At the r²SCAN+rVV10 level, Pd2SbTe in P-6m2 shows a calculated electronic band gap of 0.00 eV.
At the r²SCAN+rVV10 level, orthorhombic YWB$_4$ in Pbam shows a magnetic moment per atom of 0.00 Bohr magnetons per atom.
According to DFT-r2SCAN, interstitial F in MgZr3N in Pm-3m has a single-atom fluorine binding energy in the host of 3.60 eV, a relaxation volume Ω$_{rel}$ of an interstitial fluorine atom of 3.3 Å3 and a net cell magnetic moment change ΔM for one added F atom of 0.00 μ_B.
At the DFT-r2SCAN level, hexagonal Hf$_2$TlC in P6$_3$/mmc shows a bulk modulus K of 138 GPa.